Ta2TiMoC2 (space group P3m1), W_Ti center, substitution level 1/4
functional: SevenNet-0 (machine-learned potential)
substitution energy: 0.56 eV